At the GGA-PBEsol level, ordered LaBeGe0.5Si0.5 (P6_3mc) shows a mean linear thermal expansion coefficient at room temperature (full QHA, PBEsol) of 9.3 ×10⁻⁶ K⁻¹, a degree of cancellation of the positive part of the thermal expansion by negative-γ phonon modes at room temperature with the PBEsol functional of 1 %, a min. CLTE over all directions (PBEsol, T = 300 K) of 8.0 ×10⁻⁶ K⁻¹ and a CLTE along the direction of greatest expansion (PBEsol, 300 K) of 11.1 ×10⁻⁶ K⁻¹.